DFT results

DFT-PBEsol gives neutral Ge on the Sn site in BaGe2Sn2 (space group I4/mmm, No. 139) (25 atoms per supercell) a DOS within ~0.4 eV of E_F of 0.395 states/eV per atom.
DFT-PBEsol predicts that Cr4LaSe8 (space group R-3m, No. 166) has a DOS within ~0.4 eV of E_F of 0.412 states/eV per atom, a spin polarization ratio near the Fermi energy of 86.37 % and a maximum spin magnetic moment on a single atom of 2.796 Bohr magnetons.
hybrid DFT (HSE06) predicts that HfN6Nb2V3 (space group P3m1, No. 156) has a DOS within ~0.4 eV of E_F of 0.207 states/eV per atom.
WC predicts that ZrTiPd (space group I4mm) has a DOS within ~0.4 eV of E_F of 0.817 states/eV per atom.